α-cristobalite SiO2(101) with 4.9 single silanols per nm², band of the O-C stretch of CH3 bonded to O (mixed with the Hf-O stretch of O bonded to C and Hf; the highest in wavenumber of 3 such; one mode per cell) at the reacting site before the step O-Hf(OMe)3* + H2O → O-Hf(OH)(OMe)2* + MeOH (earlier: Hf(OMe)4 monomer binds at O-H and loses OMe as MeOH), 1.6 nm² cell / PBEsol / average length of the stretching bonds: 1.395 Å